DFT results

Crystal & Space group & System & Theory & Remark & Surface energy [J/m²] \\
\hline
Ba2Nd2Fe4O11 & Cmmm, #65 & (111) slab & r2SCAN & - & 1.14 \\
Pu2Sn & P63/mmc & (11-20) surface & r2SCAN & - & 0.92 \\
HfTi2O6 & Pbcn, #60 & (010) slab & r²SCAN+rVV10 & - & 1.43 \\
CaSbS2Br & Pnma, #62 & (101) slab & r²SCAN+rVV10 & - & 0.29 \\
BaCu2SnS4 (copper barium tin sulfide) & I222, #23 & (010) slab & r2SCAN & - & 0.27 \\
Fe6SiB2 & Immm, #71 & (211) slab & r2SCAN & - & 2.32 \\
Fe5Ir & Cmmm, #65 & (101) slab & r2SCAN & - & 2.65 \\
Ti2PdN & P63/mmc, #194 & (0001) slab & r2SCAN & - & 1.92 \\
InAs2Te & P4/mmm, #123 & (110) slab & r²SCAN+rVV10 & perhaps lowered by a distortion & 0.20 \\
Ti8Si & C2/m, #12 & (111) slab & PBEsol & - & 2.06 \\
GaBi (gallium bismuthide) & P4/nmm, #129 & (103) slab & r²SCAN+rVV10 & - & 0.38 \\
Zn5TeSe4 & I-4 & (120) surface & r2SCAN & - & 0.39 \\
Ta11PdSi24 & C2, #5 & (11-2) slab & r2SCAN & - & 1.92 \\
Na4WO5 & P-1, #2 & (110) slab & r2SCAN & - & 0.48 \\
Na6CuGe2 & R-3m, #166 & (0001) slab & r2SCAN & - & 0.33 \\
Y2Ni2Cu & Immm, #71 & (112) slab, treated as non-magnetic & PBEsol & - & 1.41 \\
L12 scandium trialuminide & - & (221) slab & r²SCAN+rVV10 & - & 1.66 \\
Cs2SiB4O9 & C2, #5 & (010) slab & r2SCAN & may be polar & 0.79 \\
Y16Rh15Cd & Fm-3m, #225 & (111) slab & r2SCAN & - & 1.39 \\
Pd8Au2Hg & C2/m, #12 & (51-1) slab & r2SCAN & - & 1.31 \\
Ca2MgSi2O7 & P-421m & (001) surface & r2SCAN & - & 1.09 \\
CaTi2SnO6 & Pmn21, #31 & (110) slab & r2SCAN & perhaps lowered by a distortion & 0.80 \\
TlUF6 & Fm-3m, #225 & (311) slab & r²SCAN+rVV10 & perhaps lowered by a distortion & 0.16 \\
La2AgIn8 & P4/mmm & (001) surface & r2SCAN & - & 0.78 \\